DFT results

Task: estimate the ωB97M-V//r²SCAN+rVV10 result for the etch step (*O)2SiF(OH) + HF(g) + NH3(g) → (*O)2SiF2 + H2O(g) + NH3(g) (HF replacing OH, with NH3 as the proton's relay) on amorphous SiO2 with 4.1 OH per nm² (at a site where one Si atom starts bonded to F at 1.59, O at 1.59, O at 1.61, O at 1.63 Å, 1.45 nm² cell) (remark: r2SCAN+rVV10 missed its lab check on barriers; a higher saddle may lie on the way; a lower path may exist; one patch of a glass that a learned potential made; one site of one small amorphous model; the products lie above the transition state; the reference surface relaxed to a lower form; the saddle covers only a later part of the step; the surface is metastable, as it has a lower form).
Answer: intrinsic activation energy (relative to the adsorbed reactant) 0.54 eV, ΔETS (relative to the separated reactants) -0.95 eV and highest overall barrier between any state and a later state, with the desorption step counted 1.22 eV

Task: estimate the rev-vdW-DF2//r²SCAN+rVV10 result for the etch step (*Si)(*SiH)Si(OH)2 + H2O(g) → (*SiH)Si(OH)3 + *SiH (H2O breaking the Si-Si back bond; once the site has reacted with 1 H2O) on (110) surface of silicon with every outermost atom terminated by a single hydrogen atom (A_cell = 1.25 nm²) (remark: r2SCAN+rVV10 missed its lab check on barriers).
Answer: energy barrier from the adsorbed reactants to the transition state 1.10 eV, ΔETS vs. isolated reactants 0.62 eV, Ea (reverse) 2.06 eV and overall reaction barrier, taken as the greatest climb from any state to one after it 1.10 eV